DFT results

Fe-Ni-Pd compound FeNiPd2 (P4/mmm); r2SCAN; largest atomic moment: 3.48 μB; magnetisation: 1.07 T; size of the spin polarisation at Fermi level: 64 %; lead of parallel spins over the best other order: 62 meV per magnetic atom
titanium(III) oxide (Cc); r2SCAN+U; largest atomic moment: 0.63 μB; magnetisation: 0.00 T; lead of parallel spins over the best other order: -11 meV per magnetic atom
lithium copper manganese telluride (LiCu2Mn5Te8) (P-4m2); r2SCAN; largest atomic moment: 4.32 μB; magnetisation: 0.55 T; size of the spin polarisation at Fermi level: 100 %; lead of parallel spins over the best other order: 28 meV per magnetic atom
lead copper oxide (PbCu2O4) (I41/a); r2SCAN+U; largest atomic moment: 0.63 μB; magnetisation: 0.00 T; lead of parallel spins over the best other order: -5 meV per magnetic atom
magnesium nickel oxide (Mg4NiO5) (R-3m); r2SCAN+U (remark: the magnetic order is undecided); largest atomic moment: 1.67 μB; magnetisation: 0.08 T; lead of parallel spins over the best other order: -53.2 meV per magnetic atom
magnesium manganese titanium oxide (MgMnTi3O8) (R3m); r2SCAN+U; largest atomic moment: 3.97 μB; magnetisation: 0.00 T; lead of parallel spins over the best other order: -3 meV per magnetic atom
vanadium dihydride (I4/mmm); r2SCAN; largest atomic moment: 1.32 μB; magnetisation: 0.00 T; size of the spin polarisation at Fermi level: 0.00 %; lead of parallel spins over the best other order: -143 meV per magnetic atom
calcium cobalt titanium oxide (CaCoTi2O6) (R3); r2SCAN+U; largest atomic moment: 2.60 μB; magnetisation: 0.00 T; lead of parallel spins over the best other order: -2 meV per magnetic atom
nickel manganese titanium oxide (Ni9MnTi6O24) (R3); r2SCANh (remark: the magnetic order is undecided); largest atomic moment: 2.47 μB; magnetisation: 0.27 T; lead of parallel spins over the best other order: -20 meV per magnetic atom
iron tantalum silicide (Fe2TaSi) (Fm-3m); r2SCAN; largest atomic moment: 1.34 μB; magnetisation: 0.00 T; size of the spin polarisation at Fermi level: 0.00 %; lead of parallel spins over the best other order: -93 meV per magnetic atom
lithium nickel hafnium oxide (Li2NiHfO4) (P2/c); r2SCAN+U; largest atomic moment: 1.70 μB; magnetisation: 0.00 T; lead of parallel spins over the best other order: -3 meV per magnetic atom
neodymium cobalt antimonide (NdCoSb2) (P4/nmm); r2SCAN (remark: 4f moments left out); largest atomic moment: 1.42 μB; magnetisation: 0.00 T; size of the spin polarisation at Fermi level: 0.00 %; lead of parallel spins over the best other order: -14 meV per magnetic atom
K3Na3CaMn12Ga4As12Te4 (P-3m1); r2SCAN; largest atomic moment: 4.07 μB; magnetisation: 0.00 T; lead of parallel spins over the best other order: -279.6 meV per magnetic atom
manganese iron hydride (Mn2FeH5) (P4/nmm); r2SCAN; largest atomic moment: 3.93 μB; magnetisation: 0.00 T; size of the spin polarisation at Fermi level: 0.00 %; lead of parallel spins over the best other order: -69 meV per magnetic atom
scandium chromium carbide (Sc2CrC3) (P63/mmc); PBEsol (remark: the magnetic order is undecided); largest atomic moment: 0.56 μB; magnetisation: 0.00 T; size of the spin polarisation at Fermi level: 0.00 %; lead of parallel spins over the best other order: -3 meV per magnetic atom
Ni2Nb3SbO12 (Cmm2); r2SCAN+U; largest atomic moment: 1.71 μB; magnetisation: 0.00 T; lead of parallel spins over the best other order: -4 meV per magnetic atom